Simulation summary

ordered GaTe₀.₆₂₅Se₀.₃₇₅ [#6], Pm ordered phase, 19% dissimilar pairs
functional: B3PW91
computed Eg: 1.6 eV

TeAs₂ [#164], uniaxial [1-100] strain of +1.5%
functional: HSE06+D3(BJ)
computed Eg: 0.0 eV

KTmO₂ (potassium thulium oxide) [#166]
functional: HSE06
computed Eg: 0.0 eV

Mg₂CdHg₄Te₇ (magnesium cadmium mercury telluride) [#160]
functional: PBEsol
computed Eg: 0.0 eV